Computed values

crystal	symmetry	method	result	expt.
β-cristobalite silica	#122	HSE06	shear modulus (VRH average) 32.43 GPa; polycrystalline Young's modulus (Hill) 68.61 GPa; elastic stiffness c11 94.79 GPa; elastic stiffness c12 -47.28 GPa; elastic stiffness c13 16.68 GPa; elastic stiffness c33 95.21 GPa	SiO2 (amorphous): Young's modulus 70 GPa (bulk); SiO2 (amorphous, vitreous): shear modulus 31 GPa (298 K)
Cs2RbCr3Se6	Cm	r2SCAN	shear modulus (VRH average) 28.36 GPa; polycrystalline Young's modulus (Hill) 70.79 GPa; largest atomic spin magnetic moment 3.149 μB; enthalpy of mixing ΔH_mix from the R3m end members RbCrSe₂ and CsCrSe₂ 3.937 meV per atom; Poisson's ratio (Voigt–Reuss–Hill average) 0.248; longitudinal wave velocity of the polycrystalline aggregate 4.023 km s⁻¹	-